Task: estimate the r2SCAN meta-GGA result for a neutral tantalum vacancy in Ta-W compound TaW₃ (#71) (Ta-rich) (remark: ends as W on Ta's site beside a vacancy of W).
Answer: unrelaxed E_form 5.19 eV and change in net magnetisation 0.0 μ_B

Q: What does r2SCAN meta-GGA give for a neutral O vacancy in Ag2Cu2O3 (I41/amd) (site 8e at 0 0.25 0.14, O-rich)?
A: The unrelaxed E_form is 3.04 eV and the change in net magnetisation is 0.0 μ_B.

Task: estimate the r2SCAN meta-GGA result for a neutral O vacancy in LaCuOSe (P4/nmm) (O-rich).
Answer: unrelaxed E_form 6.73 eV and change in net magnetisation 0.0 μ_B

Q: What does r2SCAN meta-GGA give for a neutral tin vacancy in Hf-Ru-Rh-Sn compound HfRuRhSn (#216) (Sn-rich)?
A: The unrelaxed E_form is 2.42 eV.

Task: estimate the r2SCAN meta-GGA result for a neutral Mg vacancy in chalcopyrite MgSiAs2 (I-42d) (Mg-rich).
Answer: unrelaxed E_form 3.89 eV and change in net magnetisation 0.0 μ_B

Task: estimate the r2SCAN+rVV10 result for a neutral sulfur vacancy in Nb₅S₈ (niobium sulfide) (#149) (Wyck. 6l, x/a = 0.33, y/b = 0.0, z/c = 0.56, S-rich chemical potential limit).
Answer: unrelaxed E_form 3.32 eV and change in net magnetisation -0.4 μ_B

Q: What does r2SCAN meta-GGA give for a neutral oxygen vacancy in beta-Bi₂Ti₄O₁₁ (under O-rich conditions, 4i site with fractional coordinates 0.21, 0, 0.05)?
A: The unrelaxed E_form is 4.28 eV and the change in net magnetisation is 0.0 μ_B.

Task: estimate the r2SCAN+rVV10 result for a neutral antimony vacancy in ordered Ga₀.₅Al₀.₅Sb (#160) (3a site (0, 0, 0.63), Sb-rich conditions).
Answer: unrelaxed E_form 4.02 eV

Task: estimate the r2SCAN meta-GGA result for a neutral S vacancy in CoNb3S6 (P6322) (S-rich).
Answer: unrelaxed E_form 3.64 eV and change in net magnetisation 1 μ_B

Q: What does r2SCAN+rVV10 give for a neutral sulfur vacancy in CdI2-type HfS₂ (S-rich)?
A: The unrelaxed E_form is 4.62 eV and the change in net magnetisation is 0.0 μ_B.

Task: estimate the r2SCAN meta-GGA result for a neutral holmium vacancy in Ho₅S₇ (holmium sulfide) (#12) (under Ho-rich conditions, 4i site with fractional coordinates 0.11, 0, 0.42).
Answer: unrelaxed E_form 3.78 eV

Q: What does r2SCAN meta-GGA give for a neutral carbon vacancy in MgB₂C₂ (#64) (8f (0, 0.08, 0.77), under carbon-rich growth conditions)?
A: The unrelaxed E_form is 4.31 eV and the change in net magnetisation is 0.0 μ_B.

Task: estimate the r2SCAN meta-GGA result for a neutral As vacancy in SrGa2As2 (P2/m) (site 2n at 0.24 0.5 0.02, As-rich).
Answer: unrelaxed E_form 3.62 eV

Task: estimate the r2SCAN+rVV10 result for a neutral gallium vacancy in 4H-GaSe (2a site (0, 0, 0.08), Ga-rich conditions).
Answer: unrelaxed E_form 3.91 eV

Q: What does r2SCAN meta-GGA give for a neutral palladium vacancy in Y-Pd compound Y₂Pd (#62) (Pd-rich)?
A: The unrelaxed E_form is 2.95 eV.

Q: What does r2SCAN+rVV10 give for a neutral selenium vacancy in ordered Mg₀.₅Hg₀.₅Se (#160) (3a site (0, 0, 0.88), Se-rich conditions)?
A: The unrelaxed E_form is 2.64 eV and the change in net magnetisation is 0.0 μ_B.